Calculated properties

According to r²SCAN shifted to the HSE06 gap+SOC, CsTlCu2I4 (I222) has a refractive index at 589 nm (along a) of 2.22, a refractive index at 589 nm (along b) of 2.15 and a refractive index at 589 nm (along c) of 2.14.
According to r²SCAN shifted to the HSE06 gap, Cs2SrNb2O7 (C2/m) has a refractive index at 589 nm (nearly perpendicular to the bc plane) of 2.07, a refractive index at 589 nm (along b) of 2.09 and a refractive index at 589 nm (at 3° from c) of 2.14.